{"compound": "low-density amorphous InGaZnO₄ (4.75 g/cm³)", "system": "O atom (bonded to 1 In, 2 Ga and 1 Zn; 3.33 Å from the defect) at interstitial H (charge -1; as H on metal; nearest metals In at 1.8 Å, Ga at 3.0 Å, Ga at 3.0 Å, In at 3.0 Å and Zn at 3.1 Å)", "method": "r2SCAN", "remark": "not checked against measurements; a learned potential made the glass; usually not the lowest form at this charge; without the cell's charged background, about 0.2 eV higher per unit of positive charge; with the core hole its sign may differ", "ΔEB(O 1s, initial state) with respect to the pristine-film O average [eV]": 0.51, "initial-state ΔBE(O 1s) vs. the same atom without the defect [eV]": -0.04}
{"compound": "single W adatom on α-cristobalite SiO2(101) with 4.9 Cl per nm²", "system": "without surface reaction", "method": "r2SCAN+rVV10", "remark": "this method missed its lab check; rests on an intact structure that is metastable against reacting with the surface", "E_bind vs. free atom (> 0 if bound) [eV]": 0.33}
{"compound": "CH₃O(ads) on Mo(111)", "system": "supercell area of 1.2 nm²", "method": "rev-vdW-DF2", "remark": "the surface itself rearranges", "Φ(θ = 11.6 nm⁻²) [eV]": 3.03, "q_Bader per adsorbate (average, 11.6 nm⁻²) [e]": -0.59, "Φ(θ = 13.3 nm⁻²) [eV]": 3.25, "q_Bader per adsorbate (average, 13.3 nm⁻²) [e]": -0.60}
{"compound": "PH₃ on fluorinated m-HfO₂(1̄11), surface F density 18.3 × 10¹⁴ cm⁻²", "system": "non-dissociative adsorption, θ = 0.76 nm⁻²", "method": "ωB97M-V//r2SCAN+rVV10", "remark": "not checked against measurements; the surface is metastable, as it has a lower form; a bond of the surface opens", "adsorption energy, defined as E(adsorbate/surface) − E(surface) − E(free adsorbate) [eV]": -0.66}
{"compound": "F-Si(100) surface (2×1, 1 F on each dimer atom)", "system": "etch step (*Si)2(*SiF)SiF + HF(g) → (*Si)(*SiF)SiF2 + *SiH (HF breaking the Si-Si back bond; doped with As; As in place of a subsurface Si, two bonds from the site), cell area 1.18 nm²", "method": "rev-vdW-DF2//r2SCAN+rVV10", "remark": "not checked against measurements; a state is metallic, and so sensitive to the k-mesh", "initial-state adsorption energy Ead (negative for binding) [eV]": -0.38}
{"compound": "a-In-Ga-O (cation ratio In:Ga = 3:1)", "system": "O atom (bonded to 3 In; 2.71 Å from the defect) at an O vacancy holding two H (charge 0; as two H on metals; the missing O was bonded to 2 In and 2 Ga; nearest metals Ga at 2.1 Å, In at 2.1 Å, Ga at 2.2 Å, In at 2.5 Å and Ga at 3.3 Å)", "method": "HSE06 on r2SCAN geometries", "remark": "such values missed their lab check; a learned potential made the glass", "electric quadrupole coupling constant C_Q of the O-17 nucleus [MHz]": -4.45}
{"compound": "CF3C(O)2CHC(CF3)O adsorbed on Ru(0001)", "method": "r2SCAN+rVV10//rev-vdW-DF2", "remark": "the same calculation in rev-vdW-DF2 missed its lab check", "formation energy relative to H₂O(g), CH₄(g), HF(g) and H₂(g) [eV]": 8.49}
{"compound": "TiN(111) with a mixed O/OH termination (O:OH = 2:1) filling all sites of the next N layer", "system": "Br atom (no bond to the surface; accepting 2 H bonds from O) of reacted HBr (split into Br (with no bond to the surface) and H (on O)), surface coverage 1.08 nm⁻²", "method": "r2SCAN ΔSCF on r2SCAN+rVV10 geometries", "remark": "not checked against measurements; an idealized termination; other products may be lower", "Br 3d5/2 BE shift (after adding the work function of the surface without adsorbates, reference: Br attached to H in HBr vapor) [eV]": -5.92, "initial-state component of the Br 3d5/2 binding energy shift with respect to Br bound to H in gaseous HBr, vacuum-referenced by adding the adsorbate-free surface's work function [eV]": -3.22, "final-state effect on the Br 3d5/2 core-electron binding energy shift from Br bonded to H in gaseous HBr, with energy scales aligned by adding the adsorbate-free surface's work function [eV]": -2.70}
{"compound": "Ir", "space_group": "Fm-3m", "system": "Si on Ir's site", "method": "optB86b-vdW on r2SCAN geometries", "remark": "not checked against measurements", "E_sol(Si) vs. bulk Si [eV]": -0.40}
{"compound": "pristine W(110)", "system": "MoCl5 adsorbed on a full inhibitor layer of benzotriazole (bound by benzotriazole → C6H5N3*; 2.0 per nm²), surface cell area 1.48 nm²", "method": "transition-state theory on r2SCAN+rVV10", "remark": "not checked against measurements; with estimated vibrations", "Ea(molecular desorption, 400 °C) in the Arrhenius rate law [eV]": 2.18, "log10 A (s⁻¹), molecular desorption, 400 °C": 18.7, "log10[k_des,mol (s⁻¹)] at 250 °C": -2.3, "log10[k_des,mol (s⁻¹)] at 400 °C": 2.4, "log10[k_des,mol (s⁻¹)] at 550 °C": 5.3}
{"compound": "Pb_S point defect in suspended monolayer 2H-MoS₂", "method": "dielectric-dependent range-separated hybrid r2SCAN", "remark": "such values missed their lab check", "E(+/2+) - E_VBM [eV]": -0.14, "E_CBM - E(+/2+) [eV]": 2.89, "ε(+2/+1) − E_vac [eV]": -6.80, "E(0/+) - E_VBM [eV]": 0.78, "E_CBM - E(0/+) [eV]": 1.97, "ε(+1/0) − E_vac [eV]": -5.87}
{"compound": "alpha-Al2O3", "space_group": "R-3c", "system": "Ni on Al's site, charge +1, atom: O with 1 Ni at 1.88 Å and 3 Al at 1.88 to 2.03 Å, 1.9 Å from the defect", "method": "r2SCAN", "net Bader charge on O in the ground state [e]": -1.39, "O Bader charge variation ΔQ with respect to the perfect lattice [e]": 0.29}